First-principles data

Q: What does r²SCAN give for Cs4Sc5S10 (space group #12)?
A: The volumetric mass density is 3.51 g/cc, the signed distance to the hull of all other phases (positive above) is 24 meV/atom, the atomization energy per atom is 4.69 eV atom⁻¹ and the total density of states (TDOS) at EF is 0.37 per eV per atom.

Task: estimate the r2SCAN+U result for Cu2Mn3F10 (space group #1).
Answer: volumetric mass density 4.33 g/cc and signed distance to the hull of all other phases (positive above) 33 meV/atom

As measured, Fe5Si3 (hexagonal, P63/mcm) has a density of 6.55 g/cm³.
Q: What does r²SCAN give for Fe5Si3 (space group #63)?
A: The volumetric mass density is 6.61 g/cc, the atomization energy per atom is 4.91 eV atom⁻¹ and the total density of states (TDOS) at EF is 0.557 per eV per atom.

Task: estimate the r²SCAN result for ZrTi2AlSi (space group #139).
Answer: volumetric mass density 4.70 g/cc, signed distance to the hull of all other phases (positive above) 2 meV/atom, atomization energy per atom 5.34 eV atom⁻¹ and total density of states (TDOS) at EF 0.47 per eV per atom

When Si3N4 (amorphous) is measured, the density is 3.1 g/cm³ (298 K). When Si3N4 (α, P31c) is measured, the cohesive energy is 3993.2 kJ/mol.
Task: estimate the r²SCAN result for willemite-II Si3N4.
Answer: volumetric mass density 3.48 g/cc, signed distance to the hull of all other phases (positive above) 100 meV/atom and atomization energy per atom 5.92 eV atom⁻¹

Task: estimate the r2SCAN+rVV10 result for LuMoN3 (space group #161).
Answer: volumetric mass density 8.59 g/cc, signed distance to the hull of all other phases (positive above) 75 meV/atom and atomization energy per atom 6.08 eV atom⁻¹

Experimentally, PtF4 (Fdd2) has a density of 7.08 g/cm³.
Q: What does r2SCAN+rVV10 give for PtF4 (space group #43)?
A: The volumetric mass density is 7.33 g/cc, the signed distance to the hull of all other phases (positive above) is -139 meV/atom and the atomization energy per atom is 3.39 eV atom⁻¹.

Q: What does r²SCAN give for NaCaSb (space group #62)?
A: The volumetric mass density is 3.25 g/cc and the atomization energy per atom is 2.83 eV atom⁻¹.

Task: estimate the r²SCAN result for CoRhPd2Sn4 (space group #6).
Answer: volumetric mass density 9.45 g/cc, signed distance to the hull of all other phases (positive above) 76 meV/atom, atomization energy per atom 4.25 eV atom⁻¹ and total density of states (TDOS) at EF 0.20 per eV per atom

Q: What does PBE give for LuIrH6 (space group #166)?
A: The volumetric mass density is 9.33 g/cc, the signed distance to the hull of all other phases (positive above) is -16 meV/atom and the atomization energy per atom is 3.45 eV atom⁻¹.

Q: What does PBE give for Li2MgSi (space group F-43m)?
A: The volumetric mass density is 1.70 g/cc and the atomization energy per atom is 2.56 eV atom⁻¹.

Q: What does r²SCAN give for Cr3O4(OH)2 (space group #8)?
A: The volumetric mass density is 4.47 g/cc, the signed distance to the hull of all other phases (positive above) is 25 meV/atom, the atomization energy per atom is 4.90 eV atom⁻¹ and the total density of states (TDOS) at EF is 0.12 per eV per atom.

Q: What does r²SCAN give for NbCoC2 (space group #129)?
A: The volumetric mass density is 7.80 g/cc, the atomization energy per atom is 6.53 eV atom⁻¹ and the total density of states (TDOS) at EF is 0.344 per eV per atom.

In experiments on Ir2Si (Pnma), the density is 17.066 g/cm³ (X-ray).
Q: What does r²SCAN give for Ir2Si (space group #62)?
A: The volumetric mass density is 16.98 g/cc, the signed distance to the hull of all other phases (positive above) is 75 meV/atom, the atomization energy per atom is 6.80 eV atom⁻¹ and the total density of states (TDOS) at EF is 0.45 per eV per atom.

Q: What does r²SCAN give for CsPdMoF6 (space group Imma)?
A: The volumetric mass density is 4.64 g/cc and the atomization energy per atom is 4.09 eV atom⁻¹.

Task: estimate the BEEF-vdW result for AgCrSe2 (space group P63mc).
Answer: volumetric mass density 5.94 g/cc

Task: estimate the r²SCAN result for Lu2ScCoC4 (space group #71).
Answer: volumetric mass density 8.76 g/cc, signed distance to the hull of all other phases (positive above) 34 meV/atom, atomization energy per atom 6.43 eV atom⁻¹ and total density of states (TDOS) at EF 0.39 per eV per atom

Experiment gives SrCrO4 (monoclinic, P21/c) a density of 3.9 g/cm³ (288 K).
Q: What does r2SCAN+rVV10 give for SrCrO4 (space group #88)?
A: The volumetric mass density is 4.14 g/cc, the signed distance to the hull of all other phases (positive above) is 10 meV/atom and the atomization energy per atom is 5.43 eV atom⁻¹.

Task: estimate the r²SCAN result for ThNi2Si (space group #63).
Answer: volumetric mass density 9.43 g/cc, signed distance to the hull of all other phases (positive above) 28 meV/atom, atomization energy per atom 5.67 eV atom⁻¹ and total density of states (TDOS) at EF 0.77 per eV per atom

Task: estimate the r2SCAN+D4 result for Ac3BiTe6 (space group #167).
Answer: volumetric mass density 7.58 g/cc and signed distance to the hull of all other phases (positive above) 87 meV/atom

Task: estimate the PBE result for K3VO4 (space group #121) (spin-unpolarized).
Answer: volumetric mass density 2.49 g/cc and atomization energy per atom 4.70 eV atom⁻¹

Q: What does r²SCAN give for NiCN2 (space group P63/mmc)?
A: The volumetric mass density is 4.18 g/cc, the signed distance to the hull of all other phases (positive above) is 48 meV/atom and the atomization energy per atom is 5.42 eV atom⁻¹.

Q: What does r²SCAN give for BaLu2O4 (space group #63)?
A: The volumetric mass density is 8.65 g/cc, the signed distance to the hull of all other phases (positive above) is 45 meV/atom and the atomization energy per atom is 6.64 eV atom⁻¹.

Q: What does r²SCAN give for La2Mn2AlGe3 (space group #119)?
A: The volumetric mass density is 6.19 g/cc, the signed distance to the hull of all other phases (positive above) is 23 meV/atom, the atomization energy per atom is 4.38 eV atom⁻¹ and the total density of states (TDOS) at EF is 0.30 per eV per atom.